4H-carborundum (space group P63mc), fluorine–oxygen complex (F_i–O_C), 4H polytype, charge 0, spin 1/2, on the quasi-cubic site of C, about Cs symmetry, nucleus: C with 4 Si at 1.87 to 1.89 Å, 4.46 Å from the atom with the most spin, mean of 2 alike; hybrid DFT (HSE06); carbon-13 contact hyperfine coupling: 33.5 MHz; ¹³C anisotropic hyperfine parameter b (A∥ = a + 2b): 1.06 MHz; net unpaired spin inside the atomic Voronoi polyhedron: 0.014 electrons; integrated s spin density inside the atomic PAW sphere: 0.004 electrons; site-projected net spin of p character (PAW sphere): 0.005 electrons